First-principles data

We ran r2SCAN on a free-standing (110) slab, 4.01 nm thick, of Mo in Im$\bar{3}$m, cubic (d = 18 ML, current parallel to [001], T = 300 K) (remark: not checked against measurements) and found that its ballistic electrical conductance per unit transverse length is 63.9 G₀/nm, its conductance per unit cross-section in the ballistic limit is 1.23 ×10¹⁵ S/m², its specific ballistic conductance (G/A) divided by its bulk value is 1.00 and its bulk-normalized conductivity (CRTA, same τ as bulk) is 0.919.
When a free-standing (111) slab, 2.2 nm thick, of Rh in Fm$\bar{3}$m, cubic (d = 10 ML, current parallel to [1$\bar{2}$1], T = 300 K) is calculated with PBEsol on rescaled r²SCAN geometries (remark: not checked against measurements; functionals differ widely on its moments), the conductance per unit width in the ballistic limit (Fermi energy shifted by -0.2 eV) is 53.5 G₀/nm, the conductance per unit width in the ballistic limit (Fermi energy shifted by -0.1 eV) is 52.9 G₀/nm, the conductance per unit width in the ballistic limit (Fermi energy shifted by +0.1 eV) is 50.2 G₀/nm and the conductance per unit width in the ballistic limit (Fermi energy shifted by +0.2 eV) is 50.7 G₀/nm.
We ran PBEsol + non-self-consistent spin-orbit coupling on rescaled r²SCAN geometries on a free-standing (100) slab, 0.77 nm thick, of Ir in Fm$\bar{3}$m, cubic (4 atomic planes, ordered array of 6.7 O adatoms per nm² on the upper surface, at 300 K, current flow in the [001] direction) (remark: not checked against measurements) and found that its ballistic electrical conductance per unit transverse length is 12.2 G₀/nm, its conductance per unit cross-section in the ballistic limit is 1.23 ×10¹⁵ S/m², its specific ballistic conductance (G/A) divided by its bulk value is 0.631, its bulk-normalized conductivity (CRTA, same τ as bulk) is 0.310 and its ballistic conductance ratio G/G$_{clean}$ (same crystallographic direction) is 0.668.
We ran RPBE on rescaled r²SCAN geometries on a free-standing 0.71 nm thick (100) film of CoSi2 in Fm-3m (5 atomic layers, both faces Si-terminated, with 7.1 O atoms/nm² adsorbed in an ordered layer on the top face, 300 K, current along [011]) (remark: not checked against measurements) and found that its conductance per unit width in the ballistic limit (Fermi energy shifted by -0.2 eV) is 6.04 G₀/nm, its conductance per unit width in the ballistic limit (Fermi energy shifted by -0.1 eV) is 6.63 G₀/nm, its conductance per unit width in the ballistic limit (Fermi energy shifted by +0.1 eV) is 5.71 G₀/nm and its conductance per unit width in the ballistic limit (Fermi energy shifted by +0.2 eV) is 6.05 G₀/nm.
When a free-standing 0.72 nm thick (110) film of Al3Sc in Pm-3m (5 atomic layers, both faces Al-terminated, with 4.2 H atoms/nm² adsorbed in an ordered layer on the top face, 300 K, current along [001]) is calculated with PBEsol on rescaled r²SCAN geometries (remark: not checked against measurements), the ballistic electrical conductance per unit transverse length is 6.47 G₀/nm, the conductance per unit cross-section in the ballistic limit is 0.696 ×10¹⁵ S/m², the specific ballistic conductance (G/A) divided by its bulk value is 1.19, the bulk-normalized conductivity (CRTA, same τ as bulk) is 0.807 and the ballistic conductance ratio G/G$_{clean}$ (same crystallographic direction) is 0.854.
We ran PBEsol + non-self-consistent spin-orbit coupling on rescaled r²SCAN geometries on a free-standing (10$\bar{1}$0) slab, 1.12 nm thick, of MoP in P$\bar{6}$m2, hexagonal (8 atomic planes, asymmetric terminations, P-terminated upper surface with an ordered array of 9.7 F adatoms per nm², 300 K, current parallel to [1$\bar{2}$10]) (remark: not checked against measurements) and found that its ballistic electrical conductance per unit transverse length is 7.81 G₀/nm, its conductance per unit cross-section in the ballistic limit is 0.544 ×10¹⁵ S/m², its specific ballistic conductance (G/A) divided by its bulk value is 0.867, its bulk-normalized conductivity (CRTA, same τ as bulk) is 0.607 and its ballistic conductance ratio G/G$_{clean}$ (same crystallographic direction) is 0.973.
When a free-standing (100) slab, 0.75 nm thick, of AlRu in Pm$\bar{3}$m, cubic (thickness 5 atomic layers, two Al-terminated surfaces, plus an ordered top-side O adlayer, areal density 5.6 at./nm², T = 300 K, I ∥ [011]) is calculated with PBEsol on rescaled r²SCAN geometries (remark: not checked against measurements), the ballistic electrical conductance per unit transverse length is 5.68 G₀/nm, the conductance per unit cross-section in the ballistic limit is 0.592 ×10¹⁵ S/m², the specific ballistic conductance (G/A) divided by its bulk value is 0.432, the bulk-normalized conductivity (CRTA, same τ as bulk) is 0.329 and the ballistic conductance ratio G/G$_{clean}$ (same crystallographic direction) is 1.22.
When a free-standing (110) slab, 0.7 nm thick, of Ta in Im$\bar{3}$m, cubic (3 atomic planes, ordered array of 6.5 N adatoms per nm² on the upper surface, at 300 K, current flow in the [001] direction) is calculated with PBEsol + non-self-consistent spin-orbit coupling on rescaled r²SCAN geometries (remark: not checked against measurements), the conductance per unit width in the ballistic limit (Fermi energy shifted by -0.2 eV) is 10.7 G₀/nm, the conductance per unit width in the ballistic limit (Fermi energy shifted by -0.1 eV) is 10.1 G₀/nm, the conductance per unit width in the ballistic limit (Fermi energy shifted by +0.1 eV) is 9.56 G₀/nm and the conductance per unit width in the ballistic limit (Fermi energy shifted by +0.2 eV) is 10.2 G₀/nm.